First-principles data

Crystal  System  Functional  Remark  ΔEf w.r.t. 0.5 BaTiO₃ + 0.5 LaScO₃ (both perovskite) [meV per formula unit]
(La, Sc) co-substituted perovskite BaTiO₃ (4 La on Ba sites and 4 Sc on Ti sites per 8 formula units)  a single unstressed quasi-random cell  LDA  not checked against measurements  66.6